Simulation summary

YHfPt4Ga2 (space group P-6m2) / sX-LDA / electronic DOS in a window of about ±0.2 eV centered on the Fermi energy 0.450 states/eV per atom
ordered ZnS0.75Te0.25 (space group Cm, No. 8) / LDA / volume 20.7 Å^3/atom
Fr2KYCl6 (space group Fm-3m) / MS1 / electron effective mass m* 0.41 m₀
MgSb2 (space group I4122, No. 98) / HSE12s / elastic modulus C33 62.86 GPa / elastic modulus C44 20.59 GPa / maximum phonon frequency at Γ (simulation cell) 246.9 cm-1 / Hill-averaged Poisson ratio 0.293
Cd2Zn4SOTe4 (space group C2, No. 5) / SCAN (remark: doubtful: it includes the strain energy of another functional's geometry) / ΔH_f -0.59 eV atom⁻¹
NbWMo2Si8 (space group P4/mmm) / HSE06 / lowest zone-centre optic mode frequency (negative when imaginary) 105.9 cm-1
Mn2CoGa (space group F-43m, No. 216) / PBEsol+DMFT / largest local d moment surviving at long times in the paramagnet 3.252 μ_B / largest unscreened (instantaneous) d-shell local moment 3.482 μ_B
3R-molybdenum diselenide (space group R3m, No. 160), +1.5% uniaxial deformation along [11-20] / LDA / calculated minimum vertical band gap 1.409 eV; vs experiment: unstrained MoSe2 (2H, P63/mmc): smallest direct gap = 1.69 eV (single crystal, 77 K, A exciton series limit, E perpendicular to c, exciton absorption series)
CoNiGe2Si2 (space group R-3m, No. 166) / HSE06 / volume 13.6 Å^3/atom
NiAs-type titanium monosulfide, -0.8% (10-10) biaxial strain / HISS / lowest zone-centre optic mode frequency (negative when imaginary) 266.9 cm-1
LaY2LuO6 (space group P3m1, No. 156), -1.5% biaxial strain in (0001), no Poisson relaxation / PBEsol / calculated minimum vertical band gap 4.122 eV
HfTeH2 (space group R3m, No. 160) / HSE06 / volume 13.7 Å^3/atom